Calculated properties

TlAs (F-43m), (110) surface, 9.0 Å film
functional: MACE-MPA-0 (machine-learned potential)
surface formation energy: 0.26 J/m2

(001)-oriented monoclinic Lu1 O3 Sc1 surface (C2/m, no. 12), slab thickness = 11.7 Å
functional: MACE-MPA-0 (machine-learned potential)
surface formation energy: 0.85 J/m2

LaSi2TaO8 (I-4m2), (100) surface, 6.9 Å film
functional: DFT (PBE)
remark: doubtful: it includes the strain energy of another functional's geometry
surface formation energy: 0.36 J/m2

(101)-oriented gamma-ZrH surface, slab thickness = 5.4 Å
functional: DFT (PBEsol)
remark: doubtful: it includes the strain energy of another functional's geometry
surface formation energy: 1.72 J/m2